CuPt-ordered Ga2AsSb (R3m), (11-20) surface, 6.4 Å film by WC => ionization potential (IP) 4.8 eV
Sb2Se2Te, neutral Se vacancy (3-fold site) in a sheet, under +1.5% of biaxial strain in its plane, 35-atom cell by revPBE (remark: doubtful) => ionization potential (IP) 4.2 eV
ordered InSe0.5S0.5 (Cm, monoclinic), 2D sheet, 1 layer by PBE0@PBE (remark: doubtful) => ionization potential (IP) 7.0 eV
KCaCO3F (P-6m2, hexagonal), (11-20)-oriented surface, 7.7 Å film by DFT-r2SCAN => ionization potential (IP) 6.0 eV
ordered Sc0.75Al0.25N (R-3m, rhombohedral), (11-20)-oriented surface, 7.8 Å film by DFT (LDA) => ionization potential (IP) 3.6 eV
Bi3SbTe6, 2D sheet by SCAN => ionization potential (IP) 5.4 eV
ordered Cs0.5Na1.5O (C2/m, monoclinic), (100)-oriented surface, 20.1 Å film by DFT-PBEsol => ionization potential (IP) 2.8 eV
BiSbTe3 (R3m, rhombohedral), 2D sheet, 1 layer by r²SCAN+D4 (remark: doubtful) => ionization potential (IP) 5.3 eV